DFT results

r2SCAN+rVV10, calibrated gives Br$_{4}$EuSn (space group R$\bar{3}$m) a ¹¹⁹Sn Mössbauer isomer shift of 4.26 mm/s.
r2SCAN+rVV10, calibrated gives Eu2SnBr6 (space group P-3m1) a ¹¹⁹Sn Mössbauer isomer shift of 4.24 mm/s.
r2SCAN+rVV10, calibrated gives stannite-type Cu$_{2}$MgSe$_{4}$Sn (element: Sn) a ¹¹⁹Sn Mössbauer isomer shift of 1.85 mm/s.
r2SCAN+rVV10, calibrated predicts that Eu$_{2}$F$_{6}$Sn (space group P$\bar{3}$m1) has a ¹¹⁹Sn Mössbauer isomer shift of 4.60 mm/s.
r2SCAN+rVV10, calibrated gives Cl$_{6}$EuSn$_{2}$ (space group P$\bar{6}$2m) a ¹¹⁹Sn Mössbauer isomer shift of 4.33 mm/s.
r2SCAN, calibrated predicts that Na$_{6}$SbSn (space group P$\bar{3}$m1) (element: Sn) has a ¹¹⁹Sn Mössbauer isomer shift of 2.16 mm/s.